First-principles data

Formula, Case, Functional, Remark, Computed mean energy of the majority-spin Ta d level in the gap (above the valence band edge) [eV], Computed bottom of the majority-spin Ta d level in the gap (above the valence band edge) [eV], Computed top of the majority-spin Ta d level in the gap (above the valence band edge) [eV], Filling of the majority-spin Ta d level in the gap [%], Share on Ta of the majority-spin Ta d level in the gap [%]
HfS2 (P-3m1) with Ta on 2.08% of the Hf sites (3.1×10²⁰ cm⁻³), "bulk layered crystal, periodic array of neutral dopants, at the undoped r2SCAN+rVV10 lattice, no spin-orbit coupling", TASK on r²SCAN+rVV10 geometries, not checked against measurements, 1.47, 1.38, 1.53, 100, 52